Simulation summary

HSE run on ZrS2 in P21/m, (100) surface, 14.4 Å film finished: electron affinity = 4.61 eV
r²SCAN run on ordered Cs1.5Rb0.5CuP in Pm, no. 6, neutral missing Rb atom, simulation box of 32 atoms (remark: doubtful: the moment doesn't fit the electron count, so bands are partly filled on this k-mesh) finished: net spin moment of the cell = 0.784 μB, largest spin moment on one atom = 0.042 μB
MS-B86bl run on OY3 in P6_322, no. 182, neutral C interstitial, yttrium-rich, 24 atoms/cell (remark: doubtful: it includes the strain energy of another functional's geometry) finished: formation energy = -0.58 eV
PBEsol+DMFT run on MnN in Fm-3m, no. 225, Br dopant on a N site, 1 out of 16 (remark: not the ground state) finished: largest lasting moment of a d shell in the paramagnet = 3.516 μB, largest instantaneous moment of a d shell = 3.726 μB
r2SCAN+rVV10 run on LiLa2RuO6 in P21/c, neutral La-on-Ru antisite, 40-atom cell (remark: not the ground state) finished: calculated widest gap near the Fermi level = 0.694 eV, calculated gap between filled and empty levels = 0.000 eV
SevenNet-0 (machine-learned potential) run on Si3U in Pm-3m, no. 221, Gd dopant on a U site, 1 out of 8 finished: substitution energy = 0.59 eV
HSE run on InIr8 in I4/mmm, no. 139 (remark: doubtful: it includes the strain energy of another functional's geometry) finished: formation energy = 0.08 eV per atom
HISS run on ordered K0.5Na0.5TlO(010) surface in Cm, no. 8, 5.3 Å thick film finished: calculated smallest direct gap = 1.634 eV
HSE run on BPt2Rh4Sc2(101) surface in I4/mmm, no. 139, 13.8 Å thick film finished: calculated band gap = 0.00 eV
LDA run on AgAuSn8 in C222, no. 21 (remark: doubtful: it includes the strain energy of another functional's geometry) finished: energy of mixing from AuSn4 and AgSn4 in the Ccce structure = -0.597 meV/atom
GGA-PBEsol run on HfV3Ga2N2 in P3m1, O substituting for N (next to 3 Hf and 3 V), 1 in 8 finished: lattice constant a = 2.978 Å, lattice constant c = 12.86 Å, mean distance from the doped site to its 6 nearest neighbours = 2.137 Å, change in volume per atom = 0.087 %
HSE run on orthorhombic EuI2 in Pbca, no. 61 finished: calculated widest gap near the Fermi level = 3.378 eV, calculated gap between filled and empty levels = 3.378 eV, largest spin moment on one atom = 6.983 μB
PBEsol+SOC run on CeCu2Si2, (100)-oriented film, approx. thickness 8 Å, La instead of the outermost Ce finished: calculated band gap = 0.00 eV
GGA-PBEsol run on FeSi-type AlPd, Zn dopant on a Pd site, 1 out of 16 (remark: doubtful) finished: substitution energy = 1.38 eV
HSE run on BaSb2Zn2(100) surface in P4/nmm, no. 129, 7.6 Å thick film finished: calculated band gap = 0.00 eV
r²SCAN run on HfN2Sc(110) surface in P4/mmm, no. 123, 11.2 Å thick film finished: work function = 1.89 eV